Computed values

When NbPt2Ti3 in Pmc21 is calculated with PET-OMat-S (machine-learned potential), the energy of formation is -0.56 eV/atom.

When Ta₅Ge₃ in I4/mcm (+0.5% biaxial strain in the (001) plane) is calculated with r²SCAN, the density of states within about 0.4 eV of the Fermi level is 0.351 states/eV per atom, the energy relative to the unstrained cell is 0.977 meV/atom and the mean in-plane stress, positive in tension is 1.920 GPa.

When Co₆ZrPtGe₅ in P6̄m2 is calculated with PBE, the volume is 13.6 Å³/atom.

We ran PBE on SrBaO₂ in R3̄m (at 4 GPa) and found that its lattice constant a is 3.740 Å, its lattice constant c is 18.44 Å, its density is 5.731 g/cm³, its mean distance to the nearest neighbour is 2.624 Å and its mean distance from the Ba site to its 6 nearest neighbours is 2.707 Å.

When ZrSiO₄ (zirconium silicate) in P6̄m2 is calculated with HSE06, the theoretical band gap is 6.36 eV. As measured, ZrSiO4 (body-centred tetragonal, I41/amd) has a band gap of 6.5 eV (approximate).

We ran PBEsol on Cs₄SnS₄ in P4̄3m (+3.6% biaxial strain in the (001) plane, other dimensions held) and found that its theoretical band gap is 2.15 eV.

We ran PBE+U on Rb₂Ag₄Co₂O₅ in P2₁/c and found that its largest spin moment on one atom is 2.550 μB.

When a 2D form of Fe₂PCl is calculated with PBEsol (remark: doubtful), the work function is 5.49 eV.

When PtPdNi2Si2 in P3m1 is calculated with LDA, the density of states within about 0.2 eV of the Fermi level is 0.400 states/eV per atom.

We ran PW91 on CuFeSe2 in P-42m (remark: not the ground state) and found that its density of states within about 0.2 eV of the Fermi level is 0.904 states/eV per atom, its spin polarisation near the Fermi level is -11.67 % and its largest spin moment on one atom is 2.036 μB.

When MgLu₂O₄ in I4/mmm (at 4.5 GPa) is calculated with PBE (remark: doubtful; without LO-TO splitting), the top optical phonon is 892 cm-1.

We ran PBEsol on YInAlN3 in P3m1 (-2% biaxial strain in the (0001) plane) and found that its strain normal to the (0001) plane is 1.027 %.